Computed values

When Nb1 Pd2 Pt4 (C2/m) is calculated with hybrid DFT (HSE06), the average DOS within approximately ±0.2 eV of the Fermi level is 0.564 states/eV per atom.
When C3 Zr4 (Cmmm) is calculated with WC, the calculated band gap E_g is 0.00 eV.
When a neutral Al vacancy (site 3 of 4) in GaAl7N8 (Fmm2) (48-atom cell) is calculated with hybrid DFT (HSE06), the calculated largest gap near E_F is 3.167 eV and the calculated E_LUMO − E_HOMO is 0.000 eV.
When O replacing N (site 3 of 4) in C3 Hf5 N4 Zr2 (Cm) (1 out of 12) is calculated with r²SCAN+D3(BJ), the average DOS within approximately ±0.4 eV of the Fermi level is 0.234 states/eV per atom.
We ran vdW-DF3-opt2 on Ba2 Bi2 Cd1 (Cmc2_1) and found that its calculated E_LUMO − E_HOMO is 0.000 eV.
When Sr replacing Bi in Bi2 O9 Si3 (P6_3/m) (1 out of 4) is calculated with r²SCAN+D3(BJ), the substitution energy E_sub is -2.42 eV.
We ran revTPSS on neutral antisite C on the B sublattice in B2 C1 Ca1 Pt2 (I4/mmm) (30-atom host supercell, chemical potentials taken from the elemental phases) (remark: doubtful: it includes the strain energy of another functional's geometry) and found that its ΔE_f is 1.99 eV.
When the (11-20) surface of CoPdGe2Si2 (R3m) (4.0 Å film) is calculated with vdW-DF-cx (remark: doubtful: it includes the strain energy of another functional's geometry), the specific surface energy is 1.29 J/m2.